PtCoO2 (R-3m) (+2% [0001] uniaxial strain) was studied in PBEsol (remark: doubtful), where its density of states within about 0.2 eV of the Fermi level equals 0.190 states/eV per atom.

Pd2Ge (P63/mmc) was studied in PBEsol, where its density of states within about 0.2 eV of the Fermi level equals 0.513 states/eV per atom.

Within r2SCAN, Pt2Co2SiGe3 (Pm) is found to have a density of states within about 0.2 eV of the Fermi level of 0.177 states/eV per atom.

Within PBEsol, a two-dimensional structure of ReSeTe (in the unit cell of WSeTe) is found to have a density of states within about 0.2 eV of the Fermi level of 1.149 states/eV per atom.

Within LDA, Mo4FeCoB4 (P4/m) (-2% biaxial strain in the (110) plane) is found to have a density of states within about 0.2 eV of the Fermi level of 0.587 states/eV per atom, a spin polarisation near the Fermi level of -10.23 % and a largest spin moment on one atom of 1.951 μB.

SrRu2SnO6 (P4/mmm) (at 8 gigapascals) was studied in PBEsol, where its density of states within about 0.2 eV of the Fermi level equals 0.908 states/eV per atom.

In2BiF (P4/nmm) ((001) plane strained biaxially by -1.6%) was studied in PBE+D3, where its density of states within about 0.2 eV of the Fermi level equals 0.254 states/eV per atom.

Within LDA, ordered Ge0.5Si2.5C (Pmm2) is found to have a density of states within about 0.2 eV of the Fermi level of 0.086 states/eV per atom.

Within PBEsol, Co3Fe (Pm-3m) (in the unit cell of Pt3Fe) is found to have a density of states within about 0.2 eV of the Fermi level of 1.380 states/eV per atom, a mean Fermi velocity of 2.734 10⁵ m/s, a spin polarisation near the Fermi level of -76.43 % and a largest spin moment on one atom of 2.899 μB.

Within optB88-vdW, Zr2SSeTe2 (P3m1) (+2% [1-100] uniaxial strain) (remark: doubtful) is found to have a density of states within about 0.2 eV of the Fermi level of 0.178 states/eV per atom.

Hf2Nb2MoC5 (R-3m) was studied in AM05, where its density of states within about 0.2 eV of the Fermi level equals 0.323 states/eV per atom.

Within PBEsol, Cu2In (P63/mmc) (on the lattice of Au2In) is found to have a density of states within about 0.2 eV of the Fermi level of 0.287 states/eV per atom.

CaInAs (P63/mmc) (in the unit cell of CaAgAs) was studied in PBE (remark: doubtful), where its density of states within about 0.2 eV of the Fermi level equals 0.521 states/eV per atom.

Within revPBE, W2BSi (P-6m2) (in the unit cell of W2CSi) is found to have a density of states within about 0.2 eV of the Fermi level of 0.700 states/eV per atom and a mean Fermi velocity of 3.486 10⁵ m/s.

Within LAK, Ta3Al5 (Pmmm) (+1.2% biaxial strain in the (010) plane) is found to have a density of states within about 0.2 eV of the Fermi level of 0.418 states/eV per atom.

InGaBiCl (P3m1) was studied in LDA (VWN), where its density of states within about 0.2 eV of the Fermi level equals 0.335 states/eV per atom.

Within r2SCAN+rVV10, ZrReSe3Te (P3m1) (at 6 gigapascals) is found to have a density of states within about 0.2 eV of the Fermi level of 0.620 states/eV per atom.

Within PBE, Na2CuO2 (Immm) is found to have a density of states within about 0.2 eV of the Fermi level of 0.141 states/eV per atom, a spin polarisation near the Fermi level of -1.06 % and a largest spin moment on one atom of 0.512 μB.

HfZrMo2N4 (Pmm2) (-1% biaxial strain in the (001) plane) was studied in r2SCAN, where its density of states within about 0.2 eV of the Fermi level equals 0.242 states/eV per atom, its energy relative to the unstrained cell equals 4.625 meV/atom and its mean in-plane stress, positive in tension equals -6.745 GPa.

Within r2SCAN, MoSnSe4 (P-6m2) is found to have a density of states within about 0.2 eV of the Fermi level of 0.240 states/eV per atom.

Sn2Si2CGe3 (R3m) (at 1 gigapascals) was studied in r2SCAN, where its density of states within about 0.2 eV of the Fermi level equals 0.163 states/eV per atom.

GaBBi2 (P3m1) (+1.6% equibiaxial strain in (0001), other strain components zero) was studied in PBEsol+D3(BJ), where its density of states within about 0.2 eV of the Fermi level equals 0.228 states/eV per atom.

MnFe2 (Fmmm) was studied in r2SCAN, where its density of states within about 0.2 eV of the Fermi level equals 0.773 states/eV per atom, its mean Fermi velocity equals 3.644 10⁵ m/s, its spin polarisation near the Fermi level equals 47.71 % and its largest spin moment on one atom equals 2.432 μB.

Within PBE, MnFeNi6 (P4/mmm) (uniaxial strain ∥ [001]: +3%, transverse dimensions constant) is found to have a density of states within about 0.2 eV of the Fermi level of 0.720 states/eV per atom, a spin polarisation near the Fermi level of -34.47 % and a largest spin moment on one atom of 3.156 μB.